Calculated properties

We ran HSE06 hybrid DFT on a Mg substitutional on Zr in m-zirconia (remark: this charge state isn't settled) and found that its distance from the Mg atom to its nearest neighbour, O (charge +2) is 1.99 Å, its displacement of the Mg atom from the lattice site (charge +2) is 0.37 Å, its distance from the Mg atom to its nearest neighbour, O (charge +1) is 2.03 Å, its displacement of the Mg atom from the lattice site (charge +1) is 0.45 Å, its distance from the Mg atom to its nearest neighbour, O (charge 0) is 2.06 Å and its displacement of the Mg atom from the lattice site (charge 0) is 0.25 Å.
We ran HSE06 hybrid DFT on interstitial Mg in sinoite (disilicon dinitride oxide) and found that its distance from the Mg atom to its nearest neighbour, O (charge +2) is 2.14 Å and its distance from the Mg atom to its nearest neighbour, O (charge 0) is 1.91 Å.
When Mg on Ti's site in anatase TiO2 (I41/amd) is calculated with DD-RSH-CAM (remark: this charge state isn't settled), the distance from the Mg atom to its nearest neighbour, O (charge +4) is 1.87 Å, the displacement of the Mg atom from the lattice site (charge +4) is 0.32 Å, the distance from the Mg atom to its nearest neighbour, O (charge +1) is 1.89 Å, the displacement of the Mg atom from the lattice site (charge +1) is 0.51 Å, the distance from the Mg atom to its nearest neighbour, O (charge -2) is 2.03 Å and the displacement of the Mg atom from the lattice site (charge -2) is 0.00 Å.
When a Mg substitutional on Al in alpha-alumina (R-3c, no. 167) is calculated with r2SCAN meta-GGA, the distance from the Mg atom to its nearest neighbour, O (charge 0) is 1.89 Å and the displacement of the Mg atom from the lattice site (charge 0) is 0.14 Å.
When interstitial Mg in HZO (P-1, no. 2) (alloy with an ordered atomic arrangement) is calculated with DD-RSH-CAM (remark: the guest may have taken a host atom's site; this charge state isn't settled), the distance from the Mg atom to its nearest neighbour, O (charge -2) is 1.92 Å.